Simulation summary

Q: What does r²SCAN give for Na2CuAuBr6 [P1]?
A: The heat of formation is -0.89 eV per atom.